DFT results

amorphous InGaO_x (In/Ga = 1/5), Ga atom (bonded to 5 O; 3.28 Å from the defect) at an O vacancy with one H 2.8 Å away (charge -1; as H on metal; the missing O was bonded to 3 Ga; the metals nearest to the vacant site are Ga at 1.5 Å, Ga at 1.7 Å, Ga at 2.2 Å, Ga at 3.2 Å and Ga at 3.3 Å) by r2SCAN (remark: not checked against measurements; a learned potential made the glass; metals trap two of the electrons, and in HSE06 such forms are almost never as stable as charge +1; without the cell's charged background, about 0.2 eV higher per unit of positive charge; with the core hole its sign may differ) → Ga 1s XPS binding energy shift (initial-state approximation) referenced to the mean of all Ga sites in the defect-free film 0.16 eV, Ga 1s binding energy shift in the initial-state approximation, relative to the same atom without the defect 0.23 eV
amorphous Ga-Zn oxide (Ga:Zn = 5:1), Ga atom (with a share of the trapped electrons; neighbours O at 1.95, 1.96, 2.00 and 2.05 Å; nearest metal Ga at 2.46 Å; 1.81 Å from the defect) at an O vacancy (charge 0; the missing O was bonded to 3 Ga and 1 Zn; nearest metals Ga at 1.6 Å, Ga at 1.8 Å, Ga at 2.1 Å, Zn at 2.7 Å and Ga at 3.5 Å) by r2SCAN (remark: not checked against measurements; a learned potential made the glass; with the core hole its sign may differ) → Ga 1s XPS binding energy shift (initial-state approximation) referenced to the mean of all Ga sites in the defect-free film 0.04 eV, Ga 1s binding energy shift in the initial-state approximation, relative to the same atom without the defect 0.03 eV
a-Ga$_2$O$_3$, Ga atom (bonded to 5 O; 3.61 Å from the defect) at an O vacancy with one H 3.0 Å away (charge -1; as H on metal; the missing O was bonded to 3 Ga; the metals nearest to the vacant site are Ga at 1.0 Å, Ga at 1.8 Å, Ga at 2.5 Å, Ga at 3.0 Å and Ga at 3.2 Å) by r2SCAN (remark: not checked against measurements; a learned potential made the glass; metals trap two of the electrons; includes a lasting rearrangement of the glass; without the cell's charged background, about 0.2 eV higher per unit of positive charge; with the core hole its sign may differ) → Ga 1s XPS binding energy shift (initial-state approximation) referenced to the mean of all Ga sites in the defect-free film -0.14 eV, Ga 1s binding energy shift in the initial-state approximation, relative to the same atom without the defect 0.09 eV
amorphous In-Ga-Zn oxide (In:Ga:Zn = 3:2:1), Ga atom (bonded to 4 O; 3.27 Å from the defect) at interstitial H (charge -1; as H on metal; nearest metals In at 1.8 Å, In at 1.9 Å, Zn at 3.0 Å, In at 3.2 Å and Ga at 3.2 Å) by r2SCAN (remark: not checked against measurements; a learned potential made the glass; usually not the lowest form at this charge; includes a lasting rearrangement of the glass; without the cell's charged background, about 0.2 eV higher per unit of positive charge; with the core hole its sign may differ) → Ga 1s XPS binding energy shift (initial-state approximation) referenced to the mean of all Ga sites in the defect-free film -0.09 eV, Ga 1s binding energy shift in the initial-state approximation, relative to the same atom without the defect -0.08 eV
amorphous GaZnO_x (Ga/Zn = 2/1), Ga atom (bonded to 4 O; 3.52 Å from the defect) at interstitial H (charge +1; as a hydroxyl; nearest metals Ga at 2.5 Å, Zn at 2.6 Å, Ga at 3.2 Å, Zn at 3.3 Å and Ga at 3.3 Å) by r2SCAN (remark: not checked against measurements; a learned potential made the glass; includes a lasting rearrangement of the glass; without the cell's charged background, about 0.2 eV higher per unit of positive charge; with the core hole its sign may differ) → Ga 1s XPS binding energy shift (initial-state approximation) referenced to the mean of all Ga sites in the defect-free film 0.07 eV, Ga 1s binding energy shift in the initial-state approximation, relative to the same atom without the defect -0.25 eV